Simulation summary

1. AlAs<sub>8</sub>Ga<sub>7</sub> (F-43m), point defect Co<sub>Al</sub>, an ordered alloy: DFT-r2SCAN nearest-neighbour Co–As distance, charge state 0 2.34 Å, cobalt displacement from the lattice site in the 0 charge state 0.03 Å, nearest-neighbour Co–As distance, charge state -1 2.36 Å, cobalt displacement from the lattice site in the -1 charge state 0.03 Å